First-principles data

organosilicate glass (SiCOH) with two methyl groups to three Si (modelled as Si27C18O45H54), one NO molecule, at one cell's bottleneck, centred 1.58 Å from the nearest atom of the undisturbed glass, closest contact O to H 2.47 Å
functional: rev-vdW-DF2 on r²SCAN+rVV10 geometries
remark: not checked against measurements; the glass is a bond-switching model; the search can miss sites where the gas takes an electron or reacts
barrier to permeation (highest point of the easiest path through the glass, relative to the free gas): 0.16 eV
barrier to diffusion (highest point of the easiest path through the glass, relative to the lowest site): 0.46 eV

amorphous hydrogenated silicon carbide (a-SiC:H) containing 42 at.% hydrogen (Si$_{40}$C$_{44}$H$_{60}$ model), one N2 molecule, in one cell's bottleneck window, ringed by 9 silicon and 9 carbon atoms, centered 1.51 Å from the nearest atom of the unperturbed matrix, closest approach 1.86 Å between nitrogen and hydrogen
functional: r²SCAN+rVV10
remark: not checked against measurements; the glass is a bond-switching model; the top is approximate, as no saddle converged
barrier to permeation (highest point of the easiest path through the glass, relative to the free gas): 1.97 eV
barrier to diffusion (highest point of the easiest path through the glass, relative to the lowest site): 2.29 eV
zero-point correction to the barrier to permeation: 0.06 eV

glassy Si$_4$O$_5$N$_2$, one HF molecule
functional: r²SCAN on r²SCAN+rVV10 geometries
remark: not checked against measurements; a learned potential made the glass; for the intact gas, which may also react with the glass; in some cells the gas reacts beyond the saddle, or one of the path's saddles is unconfirmed, so the barrier may be too low, or the top is approximate, as no saddle converged
barrier to permeation (highest point of the easiest path through the glass, relative to the free gas, median over 5 cells): 0.62 eV
barrier to diffusion (highest point of the easiest path through the glass, relative to the lowest site, median over 5 cells): 1.06 eV

glassy Si$_3$N$_4$, one He atom, at the bottleneck of one simulation cell, within a ring of 4 Si and 4 N, centered 1.85 Å from the nearest atom of the unperturbed glass, shortest contact He···N 2.02 Å
functional: r²SCAN+rVV10
remark: not checked against measurements; a learned potential made the glass
barrier to permeation (highest point of the easiest path through the glass, relative to the free gas): 2.49 eV
barrier to diffusion (highest point of the easiest path through the glass, relative to the lowest site): 2.31 eV
zero-point correction to the barrier to permeation: 0.11 eV

densified vitreous SiO$_2$, one triplet O2 molecule, one cell, at the bottleneck, ring composition Si8O8, d(center–nearest atom, pristine glass) = 1.65 Å, contact d$_{min}$(O···O) = 2.43 Å
functional: rev-vdW-DF2 on r²SCAN+rVV10 geometries
remark: not checked against measurements; the glass is a bond-switching model; the search can miss sites where the gas takes an electron or reacts
barrier to permeation (highest point of the easiest path through the glass, relative to the free gas): 1.61 eV
barrier to diffusion (highest point of the easiest path through the glass, relative to the lowest site): 1.74 eV

hydrogenated amorphous carbon (a-C:H) with 36% H (modelled as C96H54), one NH3 molecule, at one cell's bottleneck, in a ring of 27 C atoms, centred 1.45 Å from the nearest atom of the undisturbed glass, closest contact H to H 1.68 Å
functional: rev-vdW-DF2 on r²SCAN+rVV10 geometries
remark: not checked against measurements; the glass is a bond-switching model; for the intact gas, which may also react with the glass
barrier to permeation (highest point of the easiest path through the glass, relative to the free gas): 1.63 eV
barrier to diffusion (highest point of the easiest path through the glass, relative to the lowest site): 1.65 eV

non-crystalline SiCN hydrogenated to 39 at.% H (cell formula Si$_{36}$N$_{22}$C$_{28}$H$_{54}$), one NO molecule, single-cell bottleneck, center-to-nearest-atom distance 1.97 Å in the pristine glass, closest approach 2.09 Å between N and H
functional: r²SCAN on r²SCAN+rVV10 geometries
remark: not checked against measurements; the glass is a bond-switching model; the search can miss sites where the gas takes an electron or reacts
barrier to permeation (highest point of the easiest path through the glass, relative to the free gas): 0.39 eV
barrier to diffusion (highest point of the easiest path through the glass, relative to the lowest site): 0.43 eV

Si$_{28}$B$_6$P$_4$O$_{75}$ model of BPSG with three B and two P for every 14 Si, one H2O molecule, in the ring of 7 Si, 1 B, 3 P and 11 O atoms forming one cell's bottleneck, centered 2.12 Å from the closest atom of the undeformed glass, with a closest contact of 1.80 Å between H and O
functional: r²SCAN+rVV10
remark: not checked against measurements; the glass is a bond-switching model
barrier to permeation (highest point of the easiest path through the glass, relative to the free gas): -0.14 eV
barrier to diffusion (highest point of the easiest path through the glass, relative to the lowest site): 0.90 eV
zero-point correction to the barrier to permeation: 0.11 eV

amorphous hydrogenated silicon nitride (SiN:H) with 20 atomic percent hydrogen (simulation cell Si$_{44}$N$_{62}$H$_{26}$), one CO molecule, in one cell's bottleneck window, ringed by 9 silicon and 9 nitrogen atoms, centered 1.26 Å from the nearest atom of the unperturbed matrix, closest approach 2.07 Å between oxygen and hydrogen
functional: r²SCAN on r²SCAN+rVV10 geometries
remark: not checked against measurements; the glass is a bond-switching model; for the intact gas, which may also react with the glass
barrier to permeation (highest point of the easiest path through the glass, relative to the free gas): 2.14 eV
barrier to diffusion (highest point of the easiest path through the glass, relative to the lowest site): 1.87 eV

H-containing amorphous SiOCN (11 at.% H, simulated as Si$_{40}$O$_{40}$N$_{18}$C$_{10}$H$_{14}$), one Kr atom, site: bottleneck of one cell, ring atoms: 9 Si, 2 C, 4 N, 3 O, center to nearest atom of undisturbed glass: 1.82 Å, closest contact: Kr–H 2.44 Å
functional: r²SCAN+rVV10
remark: not checked against measurements; the glass is a bond-switching model
barrier to permeation (highest point of the easiest path through the glass, relative to the free gas): 1.72 eV
barrier to diffusion (highest point of the easiest path through the glass, relative to the lowest site): 2.07 eV
zero-point correction to the barrier to permeation: 0.02 eV

Si$_{32}$C$_{16}$O$_{48}$H$_{32}$ supercell representing OSG (SiCOH) with one CH$_2$ bridge per three oxygen bridges, one HCl molecule, passing through a ring of 9 Si, 3 C and 6 O at one periodic cell's bottleneck, centred 2.11 Å from the nearest atom of the undisturbed structure, closest contact 1.87 Å between H of the gas and O of the glass
functional: rev-vdW-DF2 on r²SCAN+rVV10 geometries
remark: not checked against measurements; the glass is a bond-switching model; the top is approximate, as no saddle converged
barrier to permeation (highest point of the easiest path through the glass, relative to the free gas): 0.80 eV
barrier to diffusion (highest point of the easiest path through the glass, relative to the lowest site): 1.24 eV

glassy Ga$_2$O$_3$, one H2 molecule, at the bottleneck of one simulation cell, within a ring of 4 Ga and 4 O, centered 1.98 Å from the nearest atom of the unperturbed glass, shortest contact H···O 1.89 Å
functional: r²SCAN on r²SCAN+rVV10 geometries
remark: not checked against measurements; a learned potential made the glass; for the intact gas, which may also react with the glass
barrier to permeation (highest point of the easiest path through the glass, relative to the free gas): 1.60 eV

organosilicate glass (SiCOH) with one methyl group to three Si (modelled as Si30C10O55H30), one N2 molecule, at one cell's bottleneck, centred 0.53 Å from the nearest atom of the undisturbed glass, closest contact N to H 2.46 Å
functional: r²SCAN+rVV10
remark: not checked against measurements; the glass is a bond-switching model
barrier to permeation (highest point of the easiest path through the glass, relative to the free gas): 0.56 eV
barrier to diffusion (highest point of the easiest path through the glass, relative to the lowest site): 0.81 eV
zero-point correction to the barrier to permeation: 0.04 eV

organosilicate glass (SiCOH) with CH3/Si = 1 (Si$_{22}$C$_{22}$O$_{33}$H$_{66}$ model), one CH4 molecule, at the bottleneck of one simulation cell, centered 1.88 Å from the nearest atom of the unperturbed glass, shortest guest–host contact H···H 2.06 Å
functional: r²SCAN+rVV10
remark: not checked against measurements; the glass is a bond-switching model; what the saddle joins is unconfirmed; the top is approximate, as no saddle converged
barrier to permeation (highest point of the easiest path through the glass, relative to the free gas): 0.28 eV
barrier to diffusion (highest point of the easiest path through the glass, relative to the lowest site): 0.56 eV
zero-point correction to the barrier to permeation: 0.06 eV

phosphosilicate glass (PSG) with P:Si = 1:8 (Si$_{32}$P$_4$O$_{74}$ model), one CH4 molecule, single-cell bottleneck, center-to-nearest-atom distance 2.82 Å in the pristine glass, closest approach 2.44 Å between H and O
functional: r²SCAN on r²SCAN+rVV10 geometries
remark: not checked against measurements; the glass is a bond-switching model; bonds of the glass change; the gas only turns or shifts at the saddle; counted from a lower form of the glass; one of the path's saddles is unconfirmed, so the barrier may be too low
barrier to permeation (highest point of the easiest path through the glass, relative to the free gas): 1.55 eV
barrier to diffusion (highest point of the easiest path through the glass, relative to the lowest site): 1.59 eV

fluorinated silica glass (SiOF) at 7 at.% F (simulated as Si$_{36}$F$_8$O$_{68}$), one N2 molecule
functional: rev-vdW-DF2 on r²SCAN+rVV10 geometries
remark: not checked against measurements; the glass is a bond-switching model
barrier to permeation (highest point of the easiest path through the glass, relative to the free gas, median over 5 cells): 0.62 eV
barrier to diffusion (highest point of the easiest path through the glass, relative to the lowest site, median over 5 cells): 0.85 eV

glassy HfO$_2$, one Ne atom, single-cell bottleneck, center-to-nearest-atom distance 1.56 Å in the pristine glass, closest approach 2.21 Å between Ne and O
functional: rev-vdW-DF2 on r²SCAN+rVV10 geometries
remark: not checked against measurements; a learned potential made the glass; bonds of the glass change; the gas only turns or shifts at the saddle
barrier to permeation (highest point of the easiest path through the glass, relative to the free gas): 2.76 eV

Si$_{42}$C$_{10}$O$_{64}$ model of amorphous silicon oxycarbide containing 9 at.% carbon and no hydrogen, one Kr atom, passing through a ring of 10 Si, 1 C and 9 O at one periodic cell's bottleneck, centred 2.31 Å from the nearest atom of the undisturbed structure, closest contact 2.62 Å between Kr of the gas and O of the glass
functional: rev-vdW-DF2 on r²SCAN+rVV10 geometries
remark: not checked against measurements; the glass is a bond-switching model
barrier to permeation (highest point of the easiest path through the glass, relative to the free gas): 1.50 eV
barrier to diffusion (highest point of the easiest path through the glass, relative to the lowest site): 1.84 eV

glassy Al$_2$O$_3$, one He atom, at the bottleneck of one simulation cell, within a ring of 6 Al and 6 O, centered 1.7 Å from the nearest atom of the unperturbed glass, shortest contact He···O 2.06 Å
functional: PBE0-D3(BJ) on r²SCAN+rVV10 geometries
remark: not checked against measurements; a learned potential made the glass
barrier to permeation (highest point of the easiest path through the glass, relative to the free gas): 1.34 eV
barrier to diffusion (highest point of the easiest path through the glass, relative to the lowest site): 1.11 eV

hydrogenated amorphous silicon carbonitride (SiCN:H) with 21% H (modelled as Si46N32C26H28), one Ne atom, at one cell's bottleneck, in a ring of 6 Si, 3 C and 3 N atoms, centred 0.69 Å from the nearest atom of the undisturbed glass, closest contact Ne to H 2.15 Å
functional: rev-vdW-DF2 on r²SCAN+rVV10 geometries
remark: not checked against measurements; the glass is a bond-switching model; bonds of the glass change
barrier to permeation (highest point of the easiest path through the glass, relative to the free gas): 2.04 eV

glassy Si$_2$N$_2$O, one triplet O2 molecule, bottleneck in one amorphous cell, ringed by 5 Si, 4 N and 1 O atoms, centred 1.9 Å from the closest atom of the unperturbed matrix, shortest contact d(O–O) = 2.20 Å
functional: r²SCAN+rVV10
remark: not checked against measurements; a learned potential made the glass; the search can miss sites where the gas takes an electron or reacts; for the intact gas, which may also react with the glass; the gas is partly an ion, which semilocal DFT favours
barrier to permeation (highest point of the easiest path through the glass, relative to the free gas): 3.64 eV
barrier to diffusion (highest point of the easiest path through the glass, relative to the lowest site): 3.66 eV
zero-point correction to the barrier to permeation: 0.05 eV

glassy InGaZnO$_4$, one He atom, passing through a ring of 2 Ga, 2 Zn and 4 O at one periodic cell's bottleneck, centred 1.26 Å from the nearest atom of the undisturbed structure, closest contact 2.07 Å between He of the gas and O of the glass
functional: r²SCAN+rVV10
remark: not checked against measurements; a learned potential made the glass; bonds of the glass change; the energy may include a settling of the glass
barrier to permeation (highest point of the easiest path through the glass, relative to the free gas): 1.74 eV
barrier to diffusion (highest point of the easiest path through the glass, relative to the lowest site): 1.54 eV
zero-point correction to the barrier to permeation: 0.08 eV

borosilicate glass with an atomic ratio B:Si = 4:15 (modeled as Si$_{30}$B$_8$O$_{72}$), one Ar atom, passing through a ring of 8 Si, 3 B and 11 O at one periodic cell's bottleneck, centred 1.92 Å from the nearest atom of the undisturbed structure, closest contact 2.67 Å between Ar of the gas and O of the glass
functional: r²SCAN+rVV10
remark: not checked against measurements; the glass is a bond-switching model
barrier to permeation (highest point of the easiest path through the glass, relative to the free gas): 0.88 eV
barrier to diffusion (highest point of the easiest path through the glass, relative to the lowest site): 1.13 eV
zero-point correction to the barrier to permeation: 0.02 eV

glassy Al$_3$O$_3$N, one Ar atom, passing through a ring of 5 Al, 1 N and 4 O at one periodic cell's bottleneck, centred 1.76 Å from the nearest atom of the undisturbed structure, closest contact 2.42 Å between Ar of the gas and O of the glass
functional: r²SCAN+rVV10
remark: not checked against measurements; a learned potential made the glass; bonds of the glass change
barrier to permeation (highest point of the easiest path through the glass, relative to the free gas): 4.99 eV
barrier to diffusion (highest point of the easiest path through the glass, relative to the lowest site): 3.45 eV
zero-point correction to the barrier to permeation: 0.04 eV

H-containing amorphous SiBCN (8 at.% H, simulated as Si$_{28}$B$_{24}$N$_{54}$C$_8$H$_{10}$), one Kr atom, at the bottleneck of one cell, ring of 4 Si, 3 B and 7 N atoms, centered 1.6 Å from the nearest atom of the unperturbed glass, shortest contact Kr–B 2.17 Å
functional: PBE0-D3(BJ) on r²SCAN+rVV10 geometries
remark: not checked against measurements; the glass is a bond-switching model
barrier to permeation (highest point of the easiest path through the glass, relative to the free gas): 5.55 eV
barrier to diffusion (highest point of the easiest path through the glass, relative to the lowest site): 5.61 eV

amorphous Ta2O5, one He atom, at one cell's bottleneck, in a ring of 6 Ta and 6 O atoms, centred 1.83 Å from the nearest atom of the undisturbed glass, closest contact He to O 2.04 Å
functional: r²SCAN on r²SCAN+rVV10 geometries
remark: not checked against measurements; a learned potential made the glass
barrier to permeation (highest point of the easiest path through the glass, relative to the free gas): 1.04 eV
barrier to diffusion (highest point of the easiest path through the glass, relative to the lowest site): 1.05 eV